When SnGa2Sr5 (Fmmm, No. 69) is calculated with PBEsol, the near-Fermi-level density of states (DOS, window half-width ≈ 0.4 eV) is 0.828 states/eV per atom. We ran HSE06 on SnSrO3 (Cmcm, No. 63) and found that its formation enthalpy is -2.20 eV atom⁻¹. We ran optB88-vdW on Ca substituting for Sr in Sr2Ir3CuGa4 (P-4m2) (10% Ca) and found that its near-Fermi-level density of states (DOS, window half-width ≈ 0.4 eV) is 0.454 states/eV per atom. We ran PET-OMat-S (machine-learned potential) on Sn6CuAu2Ni3 (P-3m1, No. 164) (remark: without LO-TO splitting) and found that its highest phonon wavenumber at q = 0 (without LO–TO splitting) is 242 cm-1. We ran r2SCAN on a neutral C interstitial in Ti2Nb3CN4 (P-6m2) (40-atom cell) and found that its largest host-atom relaxation distance is 1.668 Å. When the V_Ga[0] defect (site 1 of 4) in Ga10AgLa2 (C2/m, No. 12) (26-atom cell) is calculated with TM (remark: doubtful: the k-mesh, or the interpolation on it, may be too coarse), the near-Fermi-level density of states (DOS, window half-width ≈ 0.4 eV) is 0.334 states/eV per atom. When Bi substituting for Te in CaYCuSTe2 (Cmcm) (1 in 12) is calculated with HSE06, the computed highest occupied to lowest unoccupied eigenvalue gap is 0.000 eV. We ran PBEsol on CoVGe (Pnma, No. 62) and found that its volume is 12.4 Å^3/atom. When Ba4AuPSeS (Pm) is calculated with HSE06, the formation enthalpy is -1.58 eV atom⁻¹. We ran PBEsol on a (010) thin film of ZnHf2Si (about 9 Å thick (on the ordered crystal's own axes), with Hg for the outermost Zn) and found that its near-Fermi-level density of states (DOS, window half-width ≈ 0.2 eV) is 0.892 states/eV per atom. We ran r2SCAN on Y2ScZr3N6 (C2/m) and found that its computed E_g is 0.00 eV. When Zn2HgS3 (P2_1, No. 4) is calculated with HSE06, the shortest interatomic distance is 2.335 Å.